DFT results

crystal; symmetry; functional; average formation energy E_f for a vacancy set [eV]
MnFe3; #123; r²SCAN; 1.78
YCoNi4; #65; r²SCAN; 1.62